{"formula": "C2 Co1 Fe1 O6", "sg": "R3̄", "case": "In dopant on a Co site, 1/4 substitution", "xc": "LDA", "substitution energy [eV]": -1.1}
{"formula": "Al1 Ga1 In1 O6 Sc1", "sg": "R3", "case": "Mg dopant on a Sc site, 1/4 substitution", "xc": "MACE-MPA-0 (machine-learned potential)", "substitution energy [eV]": 3.3}
{"formula": "TiO₂-II", "case": "N dopant on an O site, 1/16 substitution", "xc": "MACE-MPA-0 (machine-learned potential)", "substitution energy [eV]": 4.4}
{"formula": "Bi1 Sb5 Se3 Te6", "sg": "P1", "case": "Si dopant on a Sb site (site 5 of 5), 1/10 substitution", "xc": "PET-OMAD-S (machine-learned potential)", "remark": "doubtful: it includes the strain energy of another functional's geometry", "substitution energy [eV]": 0.6}
{"formula": "Ge1 Mg2 O6 Si1", "sg": "R3", "case": "Ga dopant on a Si site, 1/4 substitution", "xc": "LDA", "remark": "doubtful: it includes the strain energy of another functional's geometry", "substitution energy [eV]": 5.2}
{"formula": "Al12 Nb1", "sg": "Im3̄", "case": "Zn dopant on an Al site, 1/24 substitution", "xc": "GGA-PBEsol", "substitution energy [eV]": 0.4}
{"formula": "Na3 S3 Sb1 Se1", "sg": "R3m", "case": "Ti dopant on a Sb site, 1/4 substitution", "xc": "r2SCAN+rVV10", "remark": "doubtful: it includes the strain energy of another functional's geometry", "substitution energy [eV]": -2.3}
{"formula": "Ba2 O6 Ti1 Zr1", "sg": "Fm3̄m", "case": "La dopant on a Ba site, 1/8 substitution", "xc": "PET-OMat-S (machine-learned potential)", "substitution energy [eV]": -1.0}
{"formula": "Ti2HfCN2", "sg": "I4/mmm", "case": "Pb substituting for Ti, 1 in 10", "xc": "r²SCAN", "remark": "doubtful: it includes the strain energy of another functional's geometry", "substitution energy [eV]": 7.8}
{"formula": "In2NAs", "sg": "P3m1", "case": "C substituting for N, 1 in 9", "xc": "GGA-PBEsol", "substitution energy [eV]": 1.5}
{"formula": "Ni2HfTiO6", "sg": "R3", "case": "Sb substituting for Ni (site 2 of 2), 1 in 8", "xc": "GGA-PBE", "substitution energy [eV]": 0.6}
{"formula": "GeSiO4", "sg": "P21212", "case": "Bi substituting for Ge, 1 in 4", "xc": "MACE-MPA-0 (machine-learned potential)", "substitution energy [eV]": 4.2}